Calculations on the gas-phase protolysis WOF4 + CH3C(O)OH → WO(CH3C(O)O)F3 + HF with ωB97X-D3(BJ) yield a W-O distance (new bond in the first product) of 2.02 Å, a W-O Mayer bond order (new bond in the first product) of 1.10, a Hirshfeld charge on the W in the first product of 0.92 e, a H-F distance (new bond in the second product) of 0.93 Å and a H-F Mayer bond order (new bond in the second product) of 0.97.
With B3LYP-D4/C-PCM, we obtain for TS3 for W–O cleavage by HF in the WO3 cluster model WO2(OH)-OWO2OH in aqueous solution (6 further explicit waters, etchant at 1 mol/L, a path on which the metal first binds the new group; at this point: W-O breaks) a W-O distance (bond to the leaving group) of 3.295 Å and a magnitude of the imaginary frequency of 52 cm-1.
Calculations on the first intermediate in the aqueous cleavage of the W-O bond of WO2(OH)-OWO2OH (a cluster model of WO3) by H2PO4⁻ (3 further explicit waters, etchant at 1 mol/L, a path on which the metal first binds the new group; at this point: with the bond whole and a new group other than water on the metal) with B3LYP-D4/C-PCM yield a W-O distance (bond to the leaving group) of 2.124 Å.